crystal	symmetry	method	theoretical band gap [eV]
VOF	P2<sub>1</sub>, #4	DFT-HSE06	2.26
Sr2EuRuO6	P21/c	DFT-HSE06	2.42
CrSb<sub>2</sub>S<sub>4</sub>Br	C2/m, #12	DFT-HSE06	1.66
Cu<sub>3</sub>Ba<sub>2</sub>O<sub>6</sub>	Fmmm, #69	DFT-HSE06	0.26
Na2Mn2TiSe6	C2/m	DFT-HSE06	0.63
MgNiO2	P4/mmm	DFT-HSE06	4.73
AgAs<sub>2</sub>O<sub>6</sub>	C2/c, #15	DFT-HSE06	1.88
SnSrBaO<sub>4</sub>	Cmcm, #63	DFT-HSE06	4.42
YMnRuGe2	I-4m2	DFT-HSE06	0.00
Tl3Y3HfS8	R-3m	r2SCAN+rVV10	1.38
La<sub>5</sub>CSe<sub>4</sub>	I4, #79	r2SCAN+rVV10	0.00
BiAu<sub>2</sub>Sb	R-3m, #166	DFT-HSE06	0.00
Sr<sub>2</sub>PaS<sub>5</sub>H	Cmc2<sub>1</sub>, #36	DFT-HSE06	2.47
MgFeScO4	Imma	DFT-HSE06	4.24
TaCoTlS<sub>3</sub>	P2<sub>1</sub>/m, #11	DFT-HSE06	0.14
Sr3YbRhO6	R-3c	DFT-HSE06	3.63
Ca<sub>6</sub>N<sub>3</sub>IBr<sub>2</sub>	P-3m1, #164	DFT-HSE06	3.40
PtAg<sub>3</sub>F<sub>7</sub>	Cm, #8	DFT-HSE06	2.81
Zn<sub>3</sub>IrTi	P2<sub>1</sub>/m, #11	DFT-r2SCAN	0.00
Fe<sub>2</sub>Li<sub>2</sub>Si<sub>4</sub>O<sub>11</sub>	P-1, #2	r2SCAN+U	3.11
Cr<sub>2</sub>Rb<sub>3</sub>Cl<sub>7</sub>	I4/mmm, #139	DFT-HSE06	0.00
C<sub>15</sub>H<sub>15</sub>N<sub>5</sub>O<sub>2</sub>	P-1, #2	DFT-HSE06	2.07
In2TeSe4	I4/m	GW (G0W0 from r2SCAN)	2.25
Ca<sub>2</sub>CoC<sub>2</sub>N<sub>2</sub>	Ibam, #72	DFT-r2SCAN	0.00
LaKP<sub>2</sub>S<sub>6</sub>	P2<sub>1</sub>/c, #14	DFT-HSE06	3.95
GaYb<sub>2</sub>PO<sub>6</sub>	I4/m, #87	DFT-HSE06	0.35
Al<sub>4</sub>FeO<sub>7</sub>	Cmcm, #63	r2SCAN+U	2.59
SnCa<sub>2</sub>I<sub>6</sub>	P-31m, #162	DFT-HSE06	3.46
C<sub>22</sub>H<sub>30</sub>Cl<sub>4</sub>N<sub>8</sub>Pd	P-1, #2	DFT-HSE06	3.66
melilite-type V<sub>2</sub>CoK<sub>2</sub>O<sub>7</sub>	-	DFT-HSE06	3.62
BaLi<sub>2</sub>P<sub>2</sub>O<sub>7</sub>	C2/c, #15	DFT-r2SCAN	6.32
YInSe3	R3m	DFT-HSE06	1.47